rhombohedral CrTi4N5 (#166), external pressure of 12 GPa by PBE => density of states within about 0.2 eV of the Fermi level 0.416 states/eV per atom, spin polarisation near the Fermi level -3.53 %, largest spin moment on one atom 2.139 μB